Simulation summary

- Ni₂ScAl (Fm3̄m), averaged over orientations, single crystal with fully diffuse surfaces: RPBE + a Boltzmann size-effect model (remark: not checked against measurements; its bulk resistivity comes from a calculation that missed its lab check) resistivity of a 5 nm wide square wire at 295 K 34.2 μΩ-cm, resistivity of a 10 nm wide square wire at 295 K 23.6 μΩ-cm, resistivity of a 20 nm wide square wire at 295 K 18.6 μΩ-cm, resistivity of a 50 nm wide square wire at 295 K 15.8 μΩ-cm